Within r²SCAN+rVV10, AgGa3Te5 in R3 is found to have a magnetic moment of 0.00 μB per atom.